Al1 As1 In3 N3 (space group Pmm2, no. 25)
functional: revTPSS
density of states within about 0.2 eV of the Fermi energy: 0.111 states/eV per atom

Ba1 Lu1 P2 Pd2 (space group P-3m1, no. 164)
functional: r2SCAN meta-GGA
density of states within about 0.2 eV of the Fermi energy: 0.215 states/eV per atom
Drude ħω_p (rms average over x, y and z): 3.830 eV
intraband plasma frequency ωp (E ∥ ab): 4.677 eV
bare c-axis plasma frequency ωp,c: 0.520 eV
mean ρ0 × λ over crystal directions: 25.76 10⁻¹⁶ Ω m²
bulk resistivity × MFP, basal plane: 17.28 10⁻¹⁶ Ω m²